Computed values

## SnZrS3Se (P3m1)
r²SCAN+D3(BJ) results
maximum zone-centre vibrational frequency of the computational cell: 342.3 cm-1

## hafnium titanate (I4_1/amd)
r2SCAN results
density ρ: 6.662 g/cc
⟨d_NN⟩: 1.848 angstrom
cell parameter a: 6.735 angstrom
unit cell dimension c: 6.382 angstrom
average distance from Ti to its 4 nearest neighbors: 1.801 angstrom
lab value: HfTiO4 (Pbcn): density 7.21 g/cm³

## KNaC2N2 (Pmc21)
PBEsol results
maximum zone-centre vibrational frequency of the computational cell: 2113 cm-1

## Na3K2H5 (C2/m)
HSE06 results
computed E_gap: 4.3 eV

## ReB2-type ruthenium diboride, +2% uniaxial strain along [0001]
LDA results
remark: doubtful
E_strain: 8.235 meV atom⁻¹

## CrNb3C4 (Pm-3m), +2% biaxial strain in the (001) plane, other dimensions held
LAK results
computed E_gap: 0.0 eV

## SiBiSe3 (R-3)
rVV10 results
ΔE_f: -0.4 eV atom⁻¹

## La4S4TeSe (C2/m)
r2SCAN results
remark: doubtful
hole conductivity effective mass (directional harmonic mean): 1.792 m₀

## AlIrZrMg (F-43m)
PBEsol results
ε_s: 37

## ZrLa2CaO6 (R-3)
optB88-vdW results
ΔE_f: -3.7 eV atom⁻¹

## RbNa2H3 (Immm), +0.75% uniaxial strain along [001]
r²SCAN0 results
computed E_gap: 5.0 eV

## MgGa2Se4 (I-42m)
PBEsol results
remark: without LO-TO splitting
highest Γ-point phonon frequency: 287 cm-1

## AlSc2GaN4 (Pmmm)
rev-vdW-DF2 results
computed minimum direct band gap: 0.803 eV

## HgCu2SiSe4 (I-42m), -4.5% biaxial strain in the (001) plane
PET-OMAD-S (machine-learned potential) results
remark: without LO-TO splitting
highest Γ-point phonon frequency: 422 cm-1

## Sr2AsBr (R-3m)
WC results
c13: 21.32 GPa
c33: 43.10 GPa
c44: 21.60 GPa
Poisson's ratio (Voigt–Reuss–Hill average): 0.245
aggregate compressional wave velocity V_P: 3.723 km s⁻¹
shear sound speed (polycrystalline): 2.163 km s⁻¹

## InTi2Hf3 (Cmmm), at 6 GPa
PBEsol results
remark: without LO-TO splitting
highest Γ-point phonon frequency: 228 cm-1